Computed values

compound	case	functional	remark	result
gas-phase reaction Mo(thd)3 + NH3 → Mo(NH2)(thd)2 + Hthd	thd: 2,2,6,6-tetramethyl-3,5-heptanedionato	transition-state theory on r2SCAN-D4//ωB97M-V	not checked against measurements; the saddle lies below the separated products; a lower saddle may have been missed; the barrier from the reactants' complex may be much higher	log10 of the pseudo-first-order rate constant in s⁻¹ at 100 Pa of co-reactant and 200 °C -17.1; log10 of the pseudo-first-order rate constant in s⁻¹ at 100 Pa of co-reactant and 300 °C -14.0; log10 of the pseudo-first-order rate constant in s⁻¹ at 100 Pa of co-reactant and 400 °C -11.8
the gas-phase reaction La(OtBu)3 + NH3 → La(NH2)(OtBu)2 + tBuOH	-	transition-state theory on ωB97M(2)//PBE0-D3(BJ)	not checked against measurements; the saddle lies below the separated products; the reactants first form a complex; the barrier from the reactants' complex may be much higher	log10 of the pseudo-first-order rate constant in s⁻¹ at 100 Pa of co-reactant and 200 °C -1.0; log10 of the pseudo-first-order rate constant in s⁻¹ at 100 Pa of co-reactant and 300 °C 0.8; log10 of the pseudo-first-order rate constant in s⁻¹ at 100 Pa of co-reactant and 400 °C 2.1
gas-phase reaction SnCp2 + H2O → SnCp(OH) + CpH	-	transition-state theory on CCSD(T)//PBE0-D3(BJ)	not checked against measurements; the barrier from the reactants' complex may be much higher	log10 of the pseudo-first-order rate constant in s⁻¹ at 100 Pa of co-reactant and 200 °C -4.6; log10 of the pseudo-first-order rate constant in s⁻¹ at 100 Pa of co-reactant and 300 °C -3.5; log10 of the pseudo-first-order rate constant in s⁻¹ at 100 Pa of co-reactant and 400 °C -2.7
gas-phase reaction Rh(iPr-amd)(chd) + H2 → RhH(chd) + HiPr-amd	chd: 1,3-cyclohexadiene, iPr-amd: N,N'-diisopropylacetamidinato	transition-state theory on ωB97M-V//PBE0-D3(BJ)	not checked against measurements; the saddle lies below the separated products; unsure, as CCSD(T) disagrees; oxidative addition wasn't searched	log10 of the pseudo-first-order rate constant in s⁻¹ at 100 Pa of co-reactant and 300 °C -2.1; log10 of the pseudo-first-order rate constant in s⁻¹ at 100 Pa of co-reactant and 400 °C -1.3
gas-phase reaction Mg(Me-amd)2 + H2O → Mg(OH)(Me-amd) + HMe-amd	Me-amd: N,N'-dimethylacetamidinato	transition-state theory on r2SCAN-D4//PBE0-D3(BJ)	not checked against measurements; the saddle lies below the separated products; the reactants first form a complex; the barrier from the reactants' complex may be much higher	log10 of the pseudo-first-order rate constant in s⁻¹ at 100 Pa of co-reactant and 200 °C 4.3; log10 of the pseudo-first-order rate constant in s⁻¹ at 100 Pa of co-reactant and 300 °C 5.3; log10 of the pseudo-first-order rate constant in s⁻¹ at 100 Pa of co-reactant and 400 °C 6.0
gas-phase reaction Fe(iPr-amd)3 + H2O → Fe(OH)(iPr-amd)2 + HiPr-amd	iPr-amd: N,N'-diisopropylacetamidinato	transition-state theory on ωB97M(2)//PBE0-D3(BJ)	not checked against measurements; a ground state's spin is unsure; the barrier from the reactants' complex may be much higher	log10 of the pseudo-first-order rate constant in s⁻¹ at 100 Pa of co-reactant and 200 °C -2.9; log10 of the pseudo-first-order rate constant in s⁻¹ at 100 Pa of co-reactant and 300 °C -2.1; log10 of the pseudo-first-order rate constant in s⁻¹ at 100 Pa of co-reactant and 400 °C -1.6